Simulation summary

MoN (No. 139) by PET-OMat-S (machine-learned potential) (remark: doubtful: it includes the strain energy of another functional's geometry) → energy per atom referenced to the NiAs-type structure 224.2 meV/atom
TiTe (No. 225) by r²SCAN (remark: not the ground state; doubtful: it includes the strain energy of another functional's geometry) → energy per atom referenced to the NiAs-type structure 173.5 meV/atom